We ran WC on orthorhombic ordered KCl0.75Br0.25 in Pmmm and found that its calculated bandgap energy is 4.71 eV.
When a sheet of WMoSe4 is calculated with rev-vdW-DF2, the calculated bandgap energy is 1.51 eV.
When monoclinic ordered In0.4Ga0.2Al0.4P in Cm is calculated with SCAN, the calculated bandgap energy is 1.85 eV.
When monoclinic Pt3TeSSe4 in Cm is calculated with PBEsol, the calculated bandgap energy is 0.00 eV.
We ran PBEsol on trigonal InGa2As3 in P3m1 and found that its calculated bandgap energy is 0.00 eV.
We ran r2SCANh on HT-LiCoO2 (+4.5% strain along [0001], no Poisson relaxation) and found that its calculated bandgap energy is 3.28 eV.
When trigonal ordered Mg0.5Zn0.5O in P3m1 ((0001) biaxial strain, ε∥ = +3.6%, ε⊥ = 0) is calculated with PBE, the calculated bandgap energy is 1.47 eV. Experimentally, Mg0.5Zn0.5O (alloy) has a band gap of 4.5 eV (film, metastable solid solution).
We ran PBE+D3(BJ) on hexagonal W3NbS8 in P-6m2 (+3% (0001) biaxial strain) and found that its calculated bandgap energy is 0.00 eV.
We ran r2SCAN+rVV10 on WCoNi2 in Pmmm (remark: not the ground state) and found that its calculated bandgap energy is 0.00 eV.
When tetragonal PbAl2HfO6 in P4/mmm is calculated with LDA (VWN), the calculated bandgap energy is 2.14 eV.
We ran PBE on delta-AuSn ((10-10) biaxial strain, ε∥ = +3%, ε⊥ = 0) and found that its calculated bandgap energy is 0.00 eV. Experiment gives unstrained AuSn (B8_1, P63/mmc) a band gap of 0 eV (a metal, no gap).
When trigonal ordered W0.5Mo0.5SeTe in P3m1 (uniaxial strain ε = -1.6% along [1-100]) is calculated with BLYP, the calculated bandgap energy is 0.43 eV.
When tetragonal Ce3ZrO8 in P4/mmm (relaxed from P-4m2) is calculated with PBE+U, the calculated bandgap energy is 2.26 eV.
When trigonal AuCu9In2 in P3m1 is calculated with PBE, the calculated bandgap energy is 0.00 eV.
We ran WC on trigonal ordered W0.5Mo0.5N in P-3m1 and found that its calculated bandgap energy is 0.00 eV.
We ran vdW-DF2 on Sn2GeSi in P-4m2 and found that its calculated bandgap energy is 0.00 eV.
When Rb2TeF6 in Fm-3m is calculated with PBE0@PBE, the calculated bandgap energy is 6.14 eV.
We ran PBE0@PBE on rhombohedral ordered Mg2Si0.5Ge0.5 in R-3m and found that its calculated bandgap energy is 1.18 eV.
We ran HSE06@PBE on Mg2STe in P4/mmm (at 4 GPa) and found that its calculated bandgap energy is 1.79 eV.
We ran PBEsol on trigonal AgCuAl2 in P-3m1 and found that its calculated bandgap energy is 0.00 eV.
When CdHg4S5 in I-4m2 is calculated with LDA, the calculated bandgap energy is 0.00 eV.
We ran GW (G₀W₀@PBE) on ScBN2 in P3m1 and found that its calculated bandgap energy is 2.91 eV.
When alpha-quartz SiO2 in P3_221 (+1% (0001) biaxial strain) is calculated with PBE0@PBE, the calculated bandgap energy is 8.24 eV. Experimentally, unstrained SiO2 (quartz, P3121) has a band gap of 9.0 eV (approximate).
We ran LDA on rhombohedral InAlO3 in R32 (with the lattice vectors of GaAlO3) and found that its calculated bandgap energy is 3.65 eV.
When rhombohedral Ba3W2O9 in R-3c is calculated with HSE06@PBE, the calculated bandgap energy is 5.30 eV.
We ran r2SCAN on trigonal InB2N2P in P3m1 and found that its calculated bandgap energy is 0.56 eV.
We ran PBE0 on rhombohedral ordered Hg0.5Zn0.5Te in R3m (with the lattice vectors of CdZnTe2) and found that its calculated bandgap energy is 1.56 eV.
We ran r2SCAN on Ca2TiTaO6 in I4/m and found that its calculated bandgap energy is 0.00 eV.
We ran revPBE on orthorhombic NaNbO3 in Amm2 and found that its calculated bandgap energy is 2.37 eV. When NaNbO3 (Pbcm) is measured, the band gap is 3.4 eV (approximate typical value).
When VSnS4 in P3m1 (-1.5% biaxial strain in the (0001) plane) is calculated with HSE06, the calculated bandgap energy is 0.47 eV.
When trigonal Ga2AlAs3 in P3m1 (+1.6% (0001) biaxial strain) is calculated with r2SCAN, the calculated bandgap energy is 0.92 eV.
We ran PBE+D4 on monoclinic Ga7P4Sb3 in Cm (ordered, space group Cm, 52% unlike pairs) (remark: doubtful: the gap is so narrow that the bands may be crossed or inverted) and found that its calculated bandgap energy is 0.09 eV.